Calculated properties

* r-BN in R3m, carriers: holes: PBEsol, with HSE06's band energies (remark: not converged) hole mobility along the highest-mobility axis (full matrix elements) 210 cm²/Vs, basal-plane hole mobility (tetragonal, trigonal or hexagonal crystal) 210 cm²/Vs, weighted hole mobility μ(m*_DOS/me)^(3/2) 2200 cm²/Vs, hole transport relaxation time τh 74 fs